RPBE//rev-vdW-DF2 gives W–ligand bond cleavage in W((CH3)3CN)(N(CH3)2)* yielding W(N(CH3)2)* + (CH3)3CN* on W(110) (remark: an earlier saddle may be higher; the saddle is mainly another motion than the bond's breaking) an Ea from the adsorbed reactant of 0.79 eV.

RPBE//rev-vdW-DF2 gives the reaction Ni(CH2CHCH2)(Cp)* → Ni(CH2CHCH2)* + (Cp)* on Si-terminated NiSi2(111) (remark: DFT didn't follow the whole path) an Ea from the adsorbed reactant of 0.46 eV and an ETS − E(gas-phase reactant) of 0.01 eV.

rev-vdW-DF2 predicts that the reaction CH3C(CH)O* → CH3C(C)O* + H* on Si-terminated MnP-type RhSi(011) (axes b < a < c) (remark: this method missed its lab check) has an Ea from the adsorbed reactant of 1.40 eV.

r2SCAN+rVV10//rev-vdW-DF2 predicts that the reaction Ti(N(CH3)2)2(NH2)(Cp)* → Ti(N(CH3)2)2Cp(NH)* + H* on N/Ti-terminated TiN(100) (remark: the same calculation in rev-vdW-DF2 missed its lab check) has an Ea from the adsorbed reactant of 1.18 eV.

optB88-vdW//rev-vdW-DF2 predicts that the reaction CNH2* → NH2* + C* on Al-terminated Al3Ti(110) (remark: the same calculation in rev-vdW-DF2 missed its lab check) has an Ea from the adsorbed reactant of 0.82 eV.

r2SCAN+rVV10//rev-vdW-DF2 predicts that CH2CHCH2* → CH2CHCH* + H* on Al/Ni-terminated NiAl(110) (remark: the same calculation in rev-vdW-DF2 missed its lab check) has an Ea from the adsorbed reactant of 0.78 eV.

r2SCAN+rVV10//rev-vdW-DF2 gives the reaction MoO(OH)N* → MoO2N* + H* on Mo/N-terminated β-Mo2N(001) (remark: the same calculation in rev-vdW-DF2 missed its lab check) an Ea from the adsorbed reactant of 1.18 eV.

r2SCAN+rVV10//rev-vdW-DF2 gives scission of chemisorbed CH3CHCCCH2 into adsorbed CH3CCCCH2 and adsorbed H on CsCl-type RuSi(110) with Ru/Si termination (remark: the same calculation in rev-vdW-DF2 missed its lab check) an Ea from the adsorbed reactant of 1.24 eV and an ETS − E(gas-phase reactant) of -1.50 eV.

rev-vdW-DF2 gives the reaction Mo(N(CH3)2)* → Mo(CH3NCH2)* + H* on Mo(111) (remark: this method missed its lab check; the barrier may be too low, as DFT didn't follow the whole path) an Ea from the adsorbed reactant of 0.55 eV.

optB88-vdW//rev-vdW-DF2 gives BH2OC(CH3)(CHC(CH3)(O))* → BHOC(CH3)(CHC(CH3)(O))* + H* on Rh(211) (remark: the same calculation in rev-vdW-DF2 missed its lab check) an Ea from the adsorbed reactant of 0.24 eV and an ETS − E(gas-phase reactant) of -2.20 eV.

optB88-vdW//rev-vdW-DF2 predicts that AlBrCl(ads) → AlBr(ads) + Cl(ads) on Al-terminated Al3Ta(110) (remark: the same calculation in rev-vdW-DF2 missed its lab check) has an Ea from the adsorbed reactant of 0.50 eV.

RPBE//rev-vdW-DF2 predicts that the CH2OH* → CH2* + OH* reaction on silicon-terminated PtSi(011) (axes b < a < c) has an Ea from the adsorbed reactant of 0.72 eV.

RPBE//rev-vdW-DF2 predicts that the loss of one H atom from adsorbed CH3N(CH2)CH2CN(CH3)CH3 to the Ni(111) surface, leaving CH3N(CH)CH2CN(CH3)CH3* and H* has an Ea from the adsorbed reactant of 0.73 eV.

r2SCAN+rVV10//rev-vdW-DF2 predicts that the reaction IrF* → Ir* + F* on Si-terminated IrSi(011) (axes b < a < c) (remark: the same calculation in rev-vdW-DF2 missed its lab check; the saddle has no imaginary mode on a rigid slab; an earlier saddle may be higher) has an Ea from the adsorbed reactant of 0.41 eV.

RPBE//rev-vdW-DF2 gives (C2H5)C5H5(a) → (C2H5)C5H4(a) + H(a) on ruthenium (10-11) (EtCpH: 1-ethylcyclopentadiene) an Ea from the adsorbed reactant of 0.02 eV and an ETS − E(gas-phase reactant) of -0.75 eV.

optB88-vdW//rev-vdW-DF2 predicts that the loss of one H atom from adsorbed CH3CH2OH to the Ir(111) surface, leaving CH3CH2O* and H* (remark: the same calculation in rev-vdW-DF2 missed its lab check) has an Ea from the adsorbed reactant of 0.75 eV and an ETS − E(gas-phase reactant) of -0.08 eV.